Simulation summary

According to HSE06+D3, Sr3Pb5TeBr14 [Imm2] has an E_form of -1.5 eV atom⁻¹. At the PBEsol level, Co2 Lu1 Si2 [I4/mmm] (wavelength: 633, thickness: 10) shows a minimum principal-axis plasma energy ħω_p,min of 3.54 eV, an intermediate-to-maximum principal plasma frequency ratio of 0.72, a reflectivity at 633 nm of 52 %, a −ε1/ε2 at 633 nm of 0.32, a CIE L* of 74 and a CIELAB a* of 6. At the r2SCAN, static, by perturbation theory level, K1 O4 V1 Zn1 [Cc] shows a zero-frequency second-order non-linear optical coefficient d of the powder of 3.96 pm/V and a maximum static nonlinear optical coefficient d over all directions for parallel polarisations of 5.97 pm/V. According to r2SCAN+rVV10, Ag2GaBSe4 [Pc] has a min ω_opt(Γ) of 27 1/cm and a highest zone-centre phonon wavenumber with the longitudinal-optical (LO) correction of 584 1/cm. According to r2SCAN+rVV10, Bi1 Mg1 Po1 [R-3m] has a volumetric mass density of 6.90 g/cm³, an E_compound − E_competing phases of 60 meV/atom, a crystal binding energy relative to isolated atoms of 2.70 eV atom⁻¹ and a DOS at the Fermi level of 0.01 per eV per atom. At the r2SCAN level, B1 Be1 Nb1 [I4_1md] shows an E_form of -0.7 eV atom⁻¹. At the r2SCAN+rVV10 with independent particles and HSE06's gap, at long wavelengths level, Cu1 Rb2 S4 Ta1 [Fddd] shows an independent-particle birefringence Δn in the long-wavelength limit of 0.191 and a static refractive index in the independent-particle approximation of 2.14. At the PBEsol, for the best-conducting or the mean polarisation level, Ga1 Li1 Mg1 [P3m1] (wavelength: 300, thickness: 10) shows a lowest plasmon energy ħω_p (highest-conductivity or averaged polarization) of 12.05 eV.